## MnAu3Ga (P21/m), spins alternating (010) planes
DFT (r2SCAN) results
D(E) averaged from about 0.2 eV below to about 0.2 eV above E$_F$: 0.272 states/eV per atom
maximum local spin moment: 4.124 μB